Compound & System & Functional & Remark & Result \\
\hline
free-standing (011) slab of monoclinic (P21/c) ZrO₂ with 8 cation layers & with 1 HF taken up on each face per 38 Å² cell & LDA on r2SCAN+rVV10 geometries & not checked against measurements; sensitive to the arrangement of H & absolute vacuum-level difference between the two surfaces 0.00 eV \\
rutile SnO₂ & pair made of Ga substituting for Sn and H in an interstitial position (Ga_Sn–Hᵢ), in its lowest form at each charge & DD-r2SCAN & the supercell may bias an open shell's anisotropy; not checked against measurements & biaxial strain coefficient of the formation energy ((001) plane, tensile strain positive) in charge state +1, Fermi energy at the valence-band maximum -6 meV/%; lowest slope of formation energy vs. tensile strain among defect orientations, uniaxial stress along [100], charge +1, Fermi level at the valence band maximum -23 meV/%; maximum strain derivative of the defect formation energy over orientations, uniaxial tension along [100], charge state +1, Fermi level at the VBM 21 meV/% \\